{"compound": "rhombohedral BiSbTe3", "space_group": "R3m, rhombohedral", "system": "2D form, 3-layer", "method": "PBE+D3(BJ)", "remark": "doubtful", "electron affinity [eV]": 4.35}
{"compound": "monoclinic NiPd", "space_group": "C2/m, monoclinic", "system": "(100) facet, slab thickness = 12.8 Å", "method": "LDA", "net moment [μB/atom]": 0.54}
{"compound": "monoclinic C4PdPtRb4", "space_group": "C2/m, monoclinic", "method": "HSE06@PBE", "calculated smallest direct gap [eV]": 2.212}
{"compound": "orthorhombic P2SSi2", "space_group": "Cmc21, orthorhombic", "method": "PBEsol", "bulk modulus [GPa]": 41}
{"compound": "monoclinic AlNbTe4", "space_group": "P2/m, monoclinic", "system": "2D form, number of layers: 1", "method": "LDA", "calculated band gap [eV]": 0.00}
{"compound": "half-Heusler BiPtY", "system": "V_Pt (q = 0), 24-atom supercell, referenced to the pure elements", "method": "PBE", "defect formation energy [eV]": 1.79}
{"compound": "Mo2S3Se", "space_group": "P3m1", "system": "neutral Se-on-Mo antisite (next to 3 S and 3 Se), 24-atom cell, from the pure elements", "method": "SevenNet-l3i5+D3(BJ) (machine-learned potential)", "defect formation energy [eV]": 4.70}
{"compound": "HgZn2SeTe2", "space_group": "Imm2", "system": "(100) surface, 6.4 Å film", "method": "HSE06@PBE", "calculated smallest direct gap [eV]": 2.033}
{"compound": "Be2Zn", "space_group": "C2/c", "method": "PBEsol", "volume [Å³/atom]": 9.9}
{"compound": "orthorhombic Ge2Pb3SiSn2", "space_group": "Fmm2, orthorhombic", "method": "PBEsol", "density of states within about 0.4 eV of the Fermi level [states/eV per atom]": 0.150, "energy of mixing from Si2GeSn and Pb2GeSn in the Pmm2 structure [meV/atom]": 34.39}
{"compound": "monoclinic S4SnV", "space_group": "C2/m, monoclinic", "system": "2D form, 2-layer", "method": "rVV10", "net moment [μB/atom]": 0.12}
{"compound": "monoclinic As4Cd2KRbY2", "space_group": "Cm, monoclinic", "method": "PBEsol", "calculated band gap [eV]": 0.72}
{"compound": "monoclinic Fe4Ni3", "space_group": "C2/m, monoclinic", "method": "EAM (force field)", "volume [Å³/atom]": 11.3}
{"compound": "rhombohedral AlIn3O6", "space_group": "R3, rhombohedral", "system": "Zn_Al, sublattice concentration 1/4", "method": "PBE", "lattice constant a [Å]": 5.420, "lattice constant c [Å]": 14.34, "mean distance from the doped site to its 6 nearest neighbours [Å]": 2.113, "change in volume per atom [%]": 1.599}
{"compound": "trigonal In3NPSb", "space_group": "P3m1, trigonal", "system": "V_N (q = 0), 24-atom supercell, referenced to the pure elements", "method": "PET-OMat-S (machine-learned potential)", "defect formation energy [eV]": -1.03}
{"compound": "tetragonal AlGaN2", "space_group": "P4/mmm, tetragonal", "system": "(110) facet, slab thickness = 6.2 Å", "method": "HSE06@PBE", "electron affinity [eV]": 3.46}